DFT results

We ran DFT (r2SCAN) on YScAl2 in P4/mmm, no. 123 and found that its Y-site V_zz is -1.69 ×10²¹ V/m², its electric field gradient asymmetry η at the yttrium nucleus is 0.00, its Sc-site V_zz is 0.52 ×10²¹ V/m², its electric field gradient asymmetry η at the scandium nucleus is 0.00, its modulus of the scandium nuclear quadrupole coupling e²Qq/h is 2.75 MHz and its highest zero-field quadrupole resonance frequency of the Sc nuclei is 0.589 MHz.